Cu2TiAl in Fm-3m (r2SCAN structure) was studied in LAK, where its Sharvin conductance per unit area through the (001) plane equals 0.599 ×10¹⁵ S/m², its Sharvin conductance per unit area through the (110) plane equals 0.643 ×10¹⁵ S/m² and its Sharvin conductance per unit area through the (111) plane equals 0.688 ×10¹⁵ S/m². polar orthorhombic (Pca21) Hf0.5Zr0.5O2 with Ti on 6.25% of the cation sites ((001) film at -2% biaxial strain, one quasi-random Hf15Zr15Ti2O64 cell, uniform polarization reversal with oxygen crossing the cation planes, through Pbcm) was studied in PBEsol (remark: not checked against measurements), where its barrier height for polarization switching equals 117.7 meV per formula unit, its ΔE between final and initial polarization states, E_final − E_initial, with dopants kept on their original sites equals 0.3 meV per formula unit and its spontaneous polarisation along c, taken as half the switched charge equals 65.4 μC/cm2.